Calculated properties

According to Boltzmann equation in r²SCAN, with Os's mass set to 58.7, NiOsO4 in Cmmm (temperature: 300, mass of: Os, mass: 58.7) (remark: without scattering by electrons or spins) has a lattice thermal conductivity along b at 300 K by the Boltzmann equation in r2SCAN, with one element's mass changed of 19.24 W/(m K) and a lattice thermal conductivity along c at 300 K by the Boltzmann equation in r2SCAN, with one element's mass changed of 35.90 W/(m K).